DFT results

Within r2SCAN, Cs1 F6 Ga1 Pb1 [P312, trigonal] is found to have a me* of 1.20 mₑ.